DFT results

Crystal  Space group  Case  Theory  Remark  Result
L1₂-ordered Pd₃Ag  -  -  HSE  -  computed E_gap 0.0 eV
SrPt2GaAl  I-4m2  (100) surface, 4.2 Å film  GGA-PBEsol  doubtful  density of states within about 0.2 eV of the Fermi energy 0.667 states/eV per atom
TiV5Sn2  P-4m2  Al substituting for Sn, 1 in 8  GGA-PBEsol  -  density of states within about 0.4 eV of the Fermi energy 1.376 states/eV per atom
Cu2ZnSnSe4  I-42m  Y substituting for Sn, 1 in 4  MACE-MPA-0 (machine-learned potential)  -  ΔE_sub -2.6 eV
Ag₃SnSe₄  #121  Cd substitutional on Ag (Cd_{Ag}) (site 2 of 2), site fraction 1/12  r²SCAN  -  ΔE_sub -1.5 eV
In₄Al₃As₇  #44  Ge substitutional on As (Ge_{As}) (next to 3 Al and 1 In), site fraction 1/14  r²SCAN  -  length of lattice vector a 4.174 Å; b 29.49 Å; unit cell dimension c 5.912 Å; average distance from the dopant site to its 4 nearest neighbors 2.507 Å; lattice volume change on a per-atom basis 0.249 %
BaAgSn6  P4/mmm  -  GGA-PBEsol  -  volume 29 Å^3/atom
Tl2S2Te  Cmc21  (110) surface, 11.9 Å film  r²SCAN  -  electron affinity 3.3 eV